First-principles data

According to harmonic transition-state theory on RPBE//rev-vdW-DF2, AlHCl(a) → AlCl(a) + H(a) on the Rh(111) facet (remark: a bond is so stretched that an adsorbate may be little more than its pieces) has a log10 of the forward rate constant in s⁻¹ (200 °C) of 13.0, a log10 of the forward rate constant in s⁻¹ (300 °C) of 13.1 and a log10 of the forward rate constant in s⁻¹ (400 °C) of 13.1.